amorphous oxide of In and Ga in the atomic ratio 3:1, O atom (bonded to 2 In and 1 Ga; 2.44 Å from the defect) (the lower in shift of 2 such) at interstitial H (charge -1; as H on metal; nearest metals In at 2.0 Å, In at 2.1 Å, In at 2.1 Å, In at 2.4 Å and In at 4.0 Å) by r2SCAN (remark: not checked against measurements; a learned potential made the glass; usually not the lowest form at this charge; without the cell's charged background, about 0.2 eV higher per unit of positive charge; with the core hole its sign may differ) => O 1s BE shift (initial state only) vs. mean O BE of the defect-free film -0.47 eV, O 1s binding energy shift without final-state effects, relative to the same atom in the absence of the defect -0.16 eV
amorphous Ga-Zn oxide (Ga:Zn = 1:1), O atom (of a hydroxyl; neighbours Zn at 2.04 Å (which has 4 O), Zn at 2.08 Å (4 O), Zn at 2.15 Å (4 O); H at 0.983 Å; 0.98 Å from the defect) at interstitial H (charge +1; as a hydroxyl; nearest metals Zn at 2.4 Å, Zn at 2.5 Å, Zn at 2.5 Å, Ga at 3.0 Å and Zn at 3.0 Å) by r2SCAN (remark: such values missed their lab check; a learned potential made the glass) => ¹⁷O quadrupole coupling C_Q (eQV_zz/h) -4.75 MHz, quadrupole asymmetry parameter η 0.53
reaction Al(CH3)(Cp)* → Al(Cp)* + CH3* on Al/Cu-terminated η2-CuAl(001) (axes b < c < a) by optB88-vdW//rev-vdW-DF2 (remark: the same calculation in rev-vdW-DF2 missed its lab check) => E$_{TS}$ − E$_{IS}$, with the adsorbed reactant as initial state 0.46 eV
(100)-oriented β-ZrF$_4$ surface, reaction Zr(N2H4)* + 4 F* → Zr vacancy + ZrF4(N2H4)(g) at a top Zr atom (originally bonded to 6 F), 1.54 nm² cell by r²SCAN+rVV10 (remark: not checked against measurements; a state may be metastable) => E$_{des}$ of the etch product 4.32 eV
clean Al(111) surface, band of the Al-C stretch of C bonded to Al and O (one mode per cell) at the reacting site after the step Ru(dmbd)(CO)3 → Ru(dmbd)(CO)2* + CO* (dmbd = 2,3-dimethylbutadiene), 1.1 nm² cell by r²SCAN+rVV10 (remark: the product may have lower forms) => average interatomic distance in the bonds that stretch 1.994 angstrom, axial component of the bond's Cartesian interatomic force constant 5.4 eV/Å²
bare hexagonal La2O3(0001), etch step CH3F(g) → CH3 (on 1 O) + F (on 3 La), with the surface's La-O formed (CH3F breaking its C-F bond), 1.20 nm² cell by HSE06-D3(BJ)//r²SCAN+rVV10 => computed electronic gap of the starting thin slab model, counting surface states 5.38 eV, slab valence band maximum (VBM) including surface states, relative to vacuum, before reaction -6.45 eV, vacuum-aligned LUMO level of the starting slab -1.07 eV, computed E$_g$ of the thin slab at the TS, surface states included 3.26 eV, computed post-reaction thin-slab bandgap (products adsorbed, surface states included) 5.08 eV
amorphous In-Ga-Zn oxide (In:Ga:Zn = 2:1:3), O atom (bonded to 1 In and 3 Zn; 3.44 Å from the defect) at an O vacancy (charge 0; the missing O was bonded to 3 In and 1 Zn; nearest metals In at 1.9 Å, Zn at 2.3 Å, In at 2.4 Å, In at 2.5 Å and Zn at 2.8 Å) by HSE06 on r²SCAN geometries (remark: such values missed their lab check; a learned potential made the glass; it may ionize in a larger cell) => ¹⁷O quadrupole coupling C_Q (eQV_zz/h) 2.74 MHz
amorphous In-Ga-Zn oxide (In:Ga:Zn = 3:2:1), Zn atom (bonded to 4 O; 3.60 Å from the defect) at an O vacancy (charge 0; the missing O was bonded to 1 In, 1 Ga and 1 Zn; nearest metals Zn at 1.5 Å, Ga at 1.7 Å, In at 2.5 Å, In at 3.1 Å and Ga at 3.4 Å) by r2SCAN (remark: not checked against measurements; a learned potential made the glass; with the core hole its sign may differ) => Zn 1s BE shift (initial state only) vs. mean Zn BE of the defect-free film 0.27 eV, Zn 1s binding energy shift without final-state effects, relative to the same atom in the absence of the defect 0.01 eV
near-surface diffusion of atomic F into the Pd(111) slab, the most weakly bound atom of an adsorbed layer of 5.0 F atoms/nm² (3 per cell), with the others left on the surface, from its most stable site on the surface to that 2.15 to 4.3 Å deep by BEEF-vdW + harmonic transition-state theory on rescaled rev-vdW-DF2 geometries and vibrations (remark: not checked against measurements; the saddle leads to a state with a displaced host atom) => rate constant at 200 °C expressed as log₁₀(k/s⁻¹) -16.9, rate constant at 300 °C expressed as log₁₀(k/s⁻¹) -11.8, rate constant at 400 °C expressed as log₁₀(k/s⁻¹) -8.2
InGaZnO$_4$ (amorphous), O atom (bonded to 1 In, 1 Ga and 2 Zn; 2.81 Å from the defect) at an O vacancy with one H 2.7 Å away (charge -1; as H on metal; the missing O was bonded to 1 In and 3 Zn; the metals nearest to the vacant site are In at 1.4 Å, Zn at 2.2 Å, Zn at 2.4 Å, Zn at 3.0 Å and In at 3.2 Å) by HSE06 on r²SCAN geometries (remark: such values missed their lab check; a learned potential made the glass; metals trap two of the electrons, and in HSE06 such forms are almost never as stable as charge +1; includes a lasting rearrangement of the glass) => ¹⁷O quadrupole coupling C_Q (eQV_zz/h) -3.33 MHz
amorphous phase of In-Ga-Zn-O with 2:1:2 cation stoichiometry, O atom (bonded to 2 In, 1 Ga and 1 Zn; 2.67 Å from the defect) at an O vacancy (charge +2; the missing O was bonded to 2 In and 1 Zn; nearest metals In at 2.3 Å, Zn at 2.6 Å, Zn at 2.8 Å, In at 2.9 Å and Zn at 3.2 Å) by r2SCAN (remark: not checked against measurements; a learned potential made the glass; without the cell's charged background, about 0.2 eV higher per unit of positive charge; with the core hole its sign may differ) => O 1s BE shift (initial state only) vs. mean O BE of the defect-free film 0.85 eV, O 1s binding energy shift without final-state effects, relative to the same atom in the absence of the defect 0.52 eV
LiNbO3-type TaLiO$_3$, Sc$_{\mathrm{Ta}}$ by r2SCAN (remark: this charge state isn't settled) => shortest Sc–O separation, defect charge +2 1.96 angstrom, off-centre displacement of the Sc atom at charge +2 0.27 angstrom, shortest Sc–O separation, defect charge +1 1.95 angstrom, off-centre displacement of the Sc atom at charge +1 0.51 angstrom, shortest Sc–O separation, defect charge -1 2.02 angstrom, off-centre displacement of the Sc atom at charge -1 0.11 angstrom
anatase TiO$_2$, Ni$_{\mathrm{Ti}}$, charge -2, spin 1, about D2d symmetry, nucleus: Ni with 6 O at 2.01 to 2.09 Å, part of the defect and with the most spin by r²SCAN on HSE06 geometries (remark: transition-metal guests' couplings missed their lab check; much of the isotropic part may be the PAW potential's error; the orbital term is left out, and may be large) => ⁶¹Ni isotropic hyperfine coupling constant a$_{iso}$ 61.0 MHz
antipolar orthorhombic (Pbca) ZrO2 with Ti on 12.5% of the cation sites, clamped to the polar phase's (001) plane at 0% biaxial strain, in its own lowest orientation, one quasi-random Zr28Ti4O64 cell by r2SCAN (remark: not checked against measurements) => ΔE relative to the polar Pca2_1 film 7.1 meV per formula unit
gaseous Mg(OH)(acac)⁻, doublet, anion of: (acetylacetonato)(hydroxo)magnesium by ωB97X-D3(BJ) => zero-point energy correction 3.337 eV
amorphous phase of In-Ga-Zn-O with 1:4:1 cation stoichiometry, O atom (bonded to 3 Ga; 2.60 Å from the defect) at interstitial H (charge +1; as a hydroxyl; nearest metals Ga at 2.5 Å, Ga at 2.6 Å, Ga at 2.6 Å, Ga at 3.1 Å and Ga at 3.2 Å) by r2SCAN (remark: not checked against measurements; a learned potential made the glass; without the cell's charged background, about 0.2 eV higher per unit of positive charge; with the core hole its sign may differ) => O 1s BE shift (initial state only) vs. mean O BE of the defect-free film 0.92 eV, O 1s binding energy shift without final-state effects, relative to the same atom in the absence of the defect 0.04 eV